Simulation summary

[r²SCAN+rVV10] Ge(100)-(2×1) with coadsorbed OH and H (one pair per dimer, all OH along one edge of the dimer row), band of the bend of GeH bonded to three Ge (2 modes per cell) at the reacting site after the step O-H* + MoO2Cl2 → O-MoO2Cl* + HCl, lateral cell size 1.3 nm² (remark: the product may have lower forms): intensity-weighted harmonic frequency ΣI_iω_i/ΣI_i = 557 cm-1, harmonic band position after H → D exchange = 397 cm-1
[scalar-relativistic r²SCAN] Ge–Zr pair (neutral atoms, isolated), minimum-energy electronic state among those found: energy of the second-lowest electron configuration found relative to the lowest at r = 1.8 Å = 0.49 eV, energy of the second-lowest electron configuration found relative to the lowest at r = 2 Å = 0.49 eV, energy of the second-lowest electron configuration found relative to the lowest at r = 2.2 Å = 0.02 eV
[r²SCAN on HSE06 geometries] 4H-SiC in P63mc, As on Si's site next to N on C's site, 4H polytype, charge +1, spin 1/2, on the hexagonal site of C and the quasi-cubic site of Si, about Cs symmetry, nucleus: Si with 4 C at 1.86 to 1.89 Å, 3.02 Å from the atom with the most spin, mean of 2 alike (remark: the isotropic part lacks core polarization): Si-29 contact hyperfine constant = -31.4 MHz, ²⁹Si dipolar hyperfine coupling T (A∥ = a_iso + 2T) = -2.14 MHz
[r²SCAN + harmonic transition-state theory] cubic WN in Pm-3m, cubic, migration of the fluorine interstitial, at rest F takes a site of N and pushes that atom out, under 1 bar of F2, as if the solution stayed dilute and no compound formed (remark: not checked against measurements; the lowest interstitial has a host atom off its site, which may take a high barrier to reach; in the undisturbed crystal it would dissolve less, bind to vacancies much more strongly and perhaps move faster; a lower path may have been missed; reaching this path from the most stable site may cost more; beyond the dilute limit, so only a formal value): log10 permeability in atoms/(m·s) at 100 °C = -29.8, log10 permeability in atoms/(m·s) at 400 °C = -8.6, log10 permeability in atoms/(m·s) at 800 °C = 1.3